Computed values

At the r²SCAN level, a neutral copper interstitial defect (Cu_{i}) in ordered GaAs0.5Sb0.5 (space group P3m1, #156) (36-atom cell) shows an average DOS within approximately ±0.4 eV of the Fermi level of 0.160 states/eV per atom. At the GGA-PBEsol level, PbTiNb2Sr4O12 (space group P4/mmm, #123) shows an average DOS within approximately ±0.4 eV of the Fermi level of 0.148 states/eV per atom. At the WC level, omega-phase Ti shows an average DOS within approximately ±0.4 eV of the Fermi level of 1.127 states/eV per atom. According to GGA-PBE, TaMoS2Se2 (space group P3m1) (remark: doubtful) has an average DOS within approximately ±0.4 eV of the Fermi level of 0.353 states/eV per atom. At the GGA-PBEsol level, Cd substituting for Sb in CuMnSb (space group I-4m2) (1 in 8) shows an average DOS within approximately ±0.4 eV of the Fermi level of 0.419 states/eV per atom, a total spin moment per cell of 0.081 μB and a largest on-site spin moment of 3.761 μB. According to r²SCAN, a neutral vacant molybdenum site (Va_{Mo}) in MoNbTi2N4 (space group P-3m1, #164) (32-atom cell) has an average DOS within approximately ±0.4 eV of the Fermi level of 0.605 states/eV per atom. At the PBE+rVV10L level, TiIn3O6 (space group R3) (remark: doubtful) shows an average DOS within approximately ±0.4 eV of the Fermi level of 0.283 states/eV per atom and a spin polarization around the Fermi energy of 36.55 %. At the r²SCAN level, a tin-for-boron substitution (Sn_{B}) (site 3 of 5) in B5AlSb6 (space group P3m1, #156) (1 in 20) (remark: doubtful) shows an average DOS within approximately ±0.4 eV of the Fermi level of 0.125 states/eV per atom. According to r²SCAN, a neutral vacant silicon site (Va_{Si}) (site 1 of 3) in ordered Ge1.5Si1.5C (space group P3m1, #156) (32-atom cell) has an average DOS within approximately ±0.4 eV of the Fermi level of 0.154 states/eV per atom. According to r²SCAN, C substituting for N in Zr2N (space group P42/mnm) (1 in 8) has an average DOS within approximately ±0.4 eV of the Fermi level of 0.481 states/eV per atom. According to GFN1-xTB (tight binding), substitutional arsenic (As_{Ge}) in Ge-IV (1 in 32) has an average DOS within approximately ±0.4 eV of the Fermi level of 0.282 states/eV per atom. At the GGA-PBEsol level, an oxygen-for-nitrogen substitution (O_{N}) (site 4 of 4) in ordered Ga2.5Al0.5N2P (space group P3m1, #156) (25% O) shows an average DOS within approximately ±0.4 eV of the Fermi level of 0.131 states/eV per atom. According to LAK, NaO3 (space group I4/mcm, #140) (remark: doubtful) has an average DOS within approximately ±0.4 eV of the Fermi level of 0.548 states/eV per atom. According to RPBE, a fluorine-for-oxygen substitution (F_{O}) (next to 1 Nb) in NbFeBa2O6 (space group P4/mmm, #123) (16.7% F) has an average DOS within approximately ±0.4 eV of the Fermi level of 0.244 states/eV per atom, a spin polarization around the Fermi energy of -56.95 %, a total spin moment per cell of 3.629 μB and a largest on-site spin moment of 3.070 μB. According to LDA, SrSi6 (space group Cmcm, #63) has an average DOS within approximately ±0.4 eV of the Fermi level of 0.266 states/eV per atom. According to PBE+D3(BJ), a neutral vacant tellurium site (Va_{Te}) (next to 3 Nb) in WNbSe2Te2 (space group P3m1, #156) (24-atom cell) (remark: doubtful) has an average DOS within approximately ±0.4 eV of the Fermi level of 0.269 states/eV per atom.